Computed values

BiAgCs₂IBr₅ (I4mm), at a pressure of 4 GPa by GGA-PBEsol -> relative volume variation -10.72 %
TiNbO₄ (titanium niobium oxide) (P-4m2), at a pressure of 2.5 GPa by GGA-PBE -> relative volume variation -1.761 %
ordered AlIn₀.₅Ga₀.₅O₃ (R3), at a pressure of 4 GPa by GGA-PBEsol -> relative volume variation -1.825 %
ordered AlSe₀.₅S₀.₅ (R3m), at a pressure of 3 GPa by PBE+D3(BJ) -> relative volume variation -7.180 %
Lu₂ScAlO₆ (lutetium scandium aluminum oxide) (I4/m), at a pressure of 6 GPa by r²SCAN -> relative volume variation -2.897 %
AlBNAs (R3m), at 0.5 GPa by r²SCAN+rVV10 -> relative volume variation -0.671 %
LaYO₃ (lanthanum yttrium oxide) (P3m1), at a pressure of 5 GPa by GGA-PBEsol -> relative volume variation -3.559 %
ordered Sn₂.₅Ge₀.₅C₂ (R3m), at a pressure of 10 GPa by GGA-PBEsol -> relative volume variation -8.780 %
ordered Hf₀.₆Zr₀.₄O₂ (R-3m), at a pressure of 4 GPa by GGA-PBEsol -> relative volume variation -1.450 %
YNbO₄ (yttrium niobium oxide) (P-4m2), at a pressure of 15 GPa by r²SCAN -> relative volume variation -6.793 %
Mo₂ReS₆ (molybdenum rhenium sulfide) (P3m1), at a pressure of 1 GPa by PBE+D3(BJ) -> relative volume variation -2.106 %
CuGe2Zn3O6 (P4mm), at 1.5 GPa by rev-vdW-DF2 -> relative volume variation -2.615 %
hexagonal NbB₂, at a pressure of 5 GPa by GGA-PBE -> relative volume variation -1.670 %
Bi₃Sb₃Se₄S₂ (P3m1), at a pressure of 1.5 GPa by r²SCAN+D3(BJ) -> relative volume variation -3.824 %
SrAl2TiO6 (R32), at 2.5 GPa by r²SCAN -> relative volume variation -1.408 %
W2MoReS8 (P-6m2), at 1 GPa by r²SCAN+D3(BJ) -> relative volume variation -2.060 %
Hf2Ti2C3N (R3m), at 12 GPa by GGA-PBE -> relative volume variation -4.383 %
CoI2 (P-3m1), at 0.5 GPa by rev-vdW-DF2 -> relative volume variation -1.915 %
rutile GeO₂, at a pressure of 10 GPa by GGA-PBEsol -> relative volume variation -3.911 %
ordered Ta₀.₅Nb₀.₅P (P-6m2), at a pressure of 8 GPa by r²SCAN -> relative volume variation -3.709 %
ScTaO₄ (scandium tantalum oxide) (P-4m2), at a pressure of 5 GPa by GGA-PBEsol -> relative volume variation -2.417 %
ReTaSe₃Te (P3m1), at a pressure of 6 GPa by PBE+D3(BJ) -> relative volume variation -9.973 %
ordered CdS₀.₅Se₀.₅ (P3m1), at a pressure of 1.5 GPa by GGA-PBEsol -> relative volume variation -2.459 %
ordered CaTi₀.₅Zr₀.₅O₃ (P4/mmm), at a pressure of 8 GPa by r²SCAN -> relative volume variation -4.001 %
Ge4TeSe3 (R3m), at 4 GPa by GGA-PBEsol -> relative volume variation -6.828 %
nitratine (NaNO₃) (R-3c), at a pressure of 2 GPa by GGA-PBEsol -> relative volume variation -6.030 %
MoO₂Se (P4/mmm), at a pressure of 5 GPa by GGA-PBE -> relative volume variation -3.470 %
Ag₄AsF (R-3m), at a pressure of 5 GPa by GGA-PBEsol -> relative volume variation -4.513 %
PdPtTe2 (P-3m1), at 3 GPa by GGA-PBEsol -> relative volume variation -2.308 %
ordered GeSe₀.₅Te₀.₅ (R-3m), at a pressure of 0.5 GPa by GGA-PBE -> relative volume variation -0.923 %
ScZnAlC2 (P-4m2), at 3 GPa by GGA-PBEsol -> relative volume variation -2.253 %
FeCoNi₂ intermetallic (R3m), at a pressure of 3 GPa by GGA-PBEsol -> relative volume variation -1.346 %